{"compound": "zinc-blende Si0.5Sn0.5", "method": "PET-MAD-S 1.6 (machine-learned potential)", "E − E(P-3m1) [meV/atom]": -35.04}
{"compound": "wurtzite SiGe", "space_group": "P63mc", "method": "revPBE", "E − E(P-3m1) [meV/atom]": 10.51}
{"compound": "trigonal ordered CdSe0.5Te0.5", "space_group": "P3m1", "method": "PBE+D3(BJ)", "remark": "doubtful: it includes the strain energy of another functional's geometry", "E − E(P-3m1) [meV/atom]": -64.28}
{"compound": "cubic bismuth monotelluride", "space_group": "F-43m", "method": "PET-OMat-S (machine-learned potential)", "remark": "doubtful: it includes the strain energy of another functional's geometry", "E − E(P-3m1) [meV/atom]": 372.7}
{"compound": "rock-salt bismuth monoselenide", "method": "r2SCAN+D3(BJ)", "remark": "doubtful: it includes the strain energy of another functional's geometry", "E − E(P-3m1) [meV/atom]": 202.7}
{"compound": "beta-copper(I) iodide", "space_group": "P6_3mc", "method": "DFT-LDA", "E − E(P-3m1) [meV/atom]": 43.76}
{"compound": "La2O3", "space_group": "P6/mmm", "system": "started as P-62m", "method": "PBE+D3(BJ)", "E − E(P-3m1) [meV/atom]": 286.6}